DFT results

[DFT-PBEsol] Co2Pt2Ni3Al7 in P4/mmm, (001) plane strained biaxially by -1%: lattice constant a = 2.823 Å, lattice constant c = 21.57 Å, density = 8.435 g/cm³, mean distance to the nearest neighbour = 2.493 Å, shortest distance from Co to its first shell of neighbours = 2.449 Å, longest distance from Co to its first shell of neighbours = 2.468 Å
[DFT-r2SCAN] TaV2Si6 in C222, at 7.5 GPa: lattice constant a = 4.591 Å, lattice constant b = 7.884 Å, lattice constant c = 6.338 Å, density = 6.534 g/cm³, mean distance to the nearest neighbour = 2.461 Å, shortest distance from Ta to its first shell of neighbours = 2.557 Å
[DFT-r2SCAN] Sr2CaIn2As4 in C2/m: lattice constant a = 16.20 Å, lattice constant b = 4.241 Å, lattice constant c = 7.559 Å, density = 5.007 g/cm³, mean distance to the nearest neighbour = 2.803 Å, β of the conventional cell = 108.0 °
[DFT-HSE06] Pb3O4 in Pbam, uniaxial strain ε = +0.5% along [100]: lattice constant a = 7.182 Å, lattice constant b = 9.938 Å, lattice constant c = 3.438 Å, density = 9.278 g/cm³, mean distance to the nearest neighbour = 2.204 Å, shortest distance from O to its first shell of neighbours = 2.143 Å; vs experimental value: unstrained Pb3O4 (minium, P42/mbc): density 8.92 g/cm³
[DFT-r2SCAN] Y3SiN in Pm-3m: lattice constant a = 4.692 Å
[DFT-r2SCAN] CdIn4P4Se in R3m: lattice constant a = 4.194 Å, lattice constant c = 51.81 Å, density = 4.888 g/cm³, mean distance to the nearest neighbour = 2.554 Å
[DFT-r2SCAN] YV2Ru3 in P4/mmm, at 6 gigapascals: lattice constant a = 2.992 Å, lattice constant c = 10.08 Å, density = 9.094 g/cm³, mean distance to the nearest neighbour = 2.596 Å, shortest distance from Ru to its first shell of neighbours = 2.491 Å, longest distance from Ru to its first shell of neighbours = 2.992 Å
[DFT-r2SCAN] Pd8Se7S in P1, at 3 gigapascals: lattice constant a = 6.663 Å, lattice constant b = 6.710 Å, lattice constant c = 6.868 Å, density = 7.767 g/cm³, mean distance to the nearest neighbour = 2.401 Å, shortest distance from Pd to its first shell of neighbours = 2.328 Å